Simulation summary

DFT (PBEsol) gives monoclinic Li4 O6 Ti1 Zr1 (C2) a lattice parameter a of 5.224 Å, a b-axis lattice constant of 8.805 Å, a c-axis lattice parameter of 5.186 Å and an angle between the a and c axes of the conventional cell of 111.6 deg.
r2SCAN+rVV10 gives germanium-site aluminum (AlGe) in trigonal Ge1 Se2 (P-3m1) (substituted fraction x = 1/9) (remark: doubtful: it includes the strain energy of another functional's geometry) an energy of substitution of -1.4 eV.
DFT (r2SCAN) predicts that hexagonal Ag3 Zn1 (0001) (P6<sub>3</sub>/mmc) (t<sub>film</sub> = 6.9 Å) has a mean nearest-neighbour (NN) spacing of 2.838 Å, a distance between the top and bottom atomic planes of the slab of 4.773 Å and a separation of the closest pair of atoms of 2.831 Å.
rev-vdW-DF2 predicts that a 2D sheet of tetragonal O2 Pb1 Sn1 (P4mm) (number of layers: 3) has a mean nearest-neighbour (NN) spacing of 2.277 Å, a vertical height h between the lowest and highest atoms of 12.55 Å and an average layer spacing d<sub>avg</sub> of 5.081 Å.
DFT (PBE) gives monoclinic O4 Ta1 Y1 (010) (P2<sub>1</sub>/c) (t<sub>film</sub> = 4.9 Å) a CBM depth below vacuum of 3.3 eV.
DFT (PBEsol) predicts that nitrogen-site fluorine (FN) in B1 HfN (substituted fraction x = 1/16) has a density of electronic states g(E) within roughly 0.4 eV on either side of the Fermi level of 0.313 states/eV per atom.
MACE-MPA-0 (machine-learned potential) gives monoclinic Ga2 Ni3 Sb2 (C2/m) a lowest zone-centre optic mode frequency (negative when imaginary) of 71.50 cm⁻¹.
DFT (PBE) predicts that a neutral carbon-site vacancy (VC) in 2H-SiC (P6<sub>3</sub>mc) (Si-rich environment, 36 atoms per supercell) has an energy of formation of 4.3 eV.
DFT (r2SCAN) gives Bi substituting for S in NaLuS2 (R-3m) (1 in 14) a lattice parameter a of 3.917 Å, a c-axis lattice parameter of 20.22 Å, an average distance from the dopant site to its 6 nearest neighbors of 3.010 Å and a ΔV<sub>atom</sub>/V<sub>atom</sub> of 3.713 %.
hybrid DFT (HSE06) predicts that rhombohedral Cs1 H2 Rb1 (R-3m) has a calculated widest band gap in the vicinity of the Fermi level of 3.463 eV and a calculated E<sub>gap</sub> (HOMO-LUMO) of 3.463 eV.
DFT (LDA) gives wurtzite GaAs (10-10) (P6<sub>3</sub>mc) (t<sub>film</sub> = 6.9 Å) (remark: doubtful: it includes the strain energy of another functional's geometry) a surface energy γ of 0.7 J/m². Measurements on GaAs (F-43m) find a surface energy of 0.73 J/m² (single crystal, (110) face, indentation bend fracture).
BLYP predicts that the (10-10) surface of wurtzite CuCl (P63mc) (13.2 Å film) has a calculated minimum vertical band gap of 1.163 eV. Experimentally, bulk CuCl (sphalerite, F-43m) has a band gap of 3.4 eV (4.2 K, direct).
DFT (PBEsol) predicts that a (110)-oriented film of S1 Sc1 (thickness ≈ 9 Å, Pb substituted for the outermost Sc) has a density of electronic states g(E) within roughly 0.2 eV on either side of the Fermi level of 0.399 states/eV per atom.
DFT (PBE) gives a neutral phosphorus-site vacancy (VP) (site 3 of 6) in trigonal Al2 Ga3 In1 P6 (P3m1) (supercell size: 36 atoms) (remark: doubtful) a total spin moment m<sub>s</sub> of the cell of 0.250 Bohr magnetons and a maximum site-projected spin moment of 0.029 Bohr magnetons.
SevenNet-0 (machine-learned potential) gives a neutral O vacancy (site 4 of 4) in PbSi3O8 (C2) (24-atom cell, from the pure elements) an energy of formation of 2.3 eV.
DFT (PBE) gives monoclinic Al2 In1 O6 Sc1 (001) (P2<sub>1</sub>/c) (t<sub>film</sub> = 10.3 Å) a surface energy γ of 0.9 J/m².
DFT (PBEsol) gives monoclinic Ni1 Pd2 Sb4 (Cm) an atomic volume of 20 Å³/atom.
PBEsol+D3(BJ) gives orthorhombic Ge1 O4 Si1 (010) (Cmmm) (t<sub>film</sub> = 9.2 Å) a CBM depth below vacuum of 5.6 eV.
PET-MAD-S 1.6+D3(BJ) (machine-learned potential) gives trigonal Al1 As1 In2 Sb2 (11-20) (P3m1) (t<sub>film</sub> = 9.0 Å) a surface energy γ of 0.6 J/m².
PET-OMat-S (machine-learned potential) gives trigonal Ga1 N2 Sc1 (11-20) (P3m1) (t<sub>film</sub> = 6.8 Å) a surface energy γ of 1.3 J/m².
PBE+D3(BJ) gives orthorhombic Br1 Cl1 Cu2 (010) (Pmc2<sub>1</sub>) (t<sub>film</sub> = 19.8 Å) a CBM depth below vacuum of 4.1 eV.
DFT (PBEsol) predicts that oxygen-site phosphorus (PO) (site 1 of 3) in orthorhombic Ge1 O8 Si3 (Cmmm) (substituted fraction x = 1/16) has a total spin moment m<sub>s</sub> of the cell of 1 Bohr magnetons and a maximum site-projected spin moment of 0.339 Bohr magnetons.
DFT (PBE) gives a neutral rhenium-site vacancy (VRe) in cubic ReO<sub>3</sub> (supercell size: 32 atoms) (remark: doubtful) a density of electronic states g(E) within roughly 0.4 eV on either side of the Fermi level of 0.284 states/eV per atom.
PBE+D3(BJ) gives a 2D sheet of monoclinic In2 Sb2 Se3 Te3 (Cm) (1 monolayer) (remark: doubtful) a work function of 5.2 eV.
DFT (LDA) predicts that silicon-site gallium (GaSi) in hexagonal La2 O9 Si3 (P6<sub>3</sub>/m) (substituted fraction x = 1/6) has an energy of substitution of 5.5 eV.
DFT (r2SCAN) gives rock salt ZnO a calculated energy band gap of 1.5 eV. In the lab, ZnO (phase not stated) shows a band gap of 3.35 eV (bulk literature value).
DFT (PBE) gives hexagonal Mo1 N1 (10-10) (P6<sub>3</sub>/mmc) (t<sub>film</sub> = 12.4 Å) a density of electronic states g(E) within roughly 0.2 eV on either side of the Fermi level of 0.537 states/eV per atom.
SCAN predicts that a 2D sheet of C1 Ge1 has a CBM depth below vacuum of 2.8 eV.
PET-OMat-S (machine-learned potential) gives hexagonal C6 Nb1 Ta3 W2 (P-62m) an enthalpy of formation of -0.2 eV atom⁻¹.
DFT (LDA) gives nitrogen-site carbon (CN) (site 4 of 4) in trigonal Al3 Ga1 N4 (P3m1) (+3% equibiaxial strain parallel to (0001), C doping level 25%) (remark: doubtful) a total spin moment m<sub>s</sub> of the cell of 0.209 Bohr magnetons and a maximum site-projected spin moment of 0.061 Bohr magnetons.
DFT (PBE) predicts that rhombohedral In1 O3 Sc1 (R3c) has a reciprocal of the direction-averaged inverse hole effective mass of 1.821 m_0.
vdW-DF2 predicts that a neutral nitrogen-site vacancy (VN) (next to 3 Ge and 1 Mg) in trigonal Ge1 Mg1 N2 (P3m1) (relative to the pure elements, supercell of 36 atoms) (remark: doubtful: it includes the strain energy of another functional's geometry) has an energy of formation of 2.3 eV.